Simulation summary

formula & symmetry & case & functional & remark & result \\
\hline
W$_{2}$MoO$_{9}$ & Cmmm & - & GGA-PBE & - & formation energy -2.1 eV per atom \\
Na2CoGaO4 & C2/m & +1.6% uniaxial strain along [010] & GGA-PBEsol & - & lattice parameter along the a axis 10.56 angstrom; unit cell dimension b 2.986 angstrom; c-axis lattice parameter 5.061 angstrom; crystal density 5.022 g/cm³; mean distance to the closest neighbouring atom 2.046 angstrom; shortest Ga nearest-neighbour distance 1.993 angstrom \\
Ge$_{2}$Ti$_{2}$Te$_{5}$ & P-3m1 & - & r²SCAN+rVV10 & - & electronic density of states near the Fermi level (within about 0.2 eV) 0.685 states/eV per atom \\
TiVMn2B2 & Fmm2 & - & SevenNet-l3i5 (machine-learned potential) & without LO-TO splitting & highest Γ-point phonon frequency 742 cm^-1 \\
Ca$_{3}$ZnO$_{4}$ & Pm-3m & - & SevenNet-l3i5 (machine-learned potential) & without LO-TO splitting & highest Γ-point phonon frequency 404 cm^-1 \\
Cd1 Cs1 F2 I1 & Pmmm & (001)-plane biaxial strain: +0.5% & GGA-PBE & - & harmonic average of the effective mass of holes over crystal directions 0.740 m0; strain energy 0.167 meV atom⁻¹; mean in-plane normal stress in the tension-positive convention 0.300 GPa \\
KRbSn$_{2}$O$_{3}$ & R-3m & - & GGA-PBE & - & mean atomic volume 24 Å^3/atom \\
ordered SrZr$_{0.5}$Hf$_{0.5}$O$_{3}$ & Amm2 & - & GGA-PBEsol & - & formation energy -3.4 eV per atom \\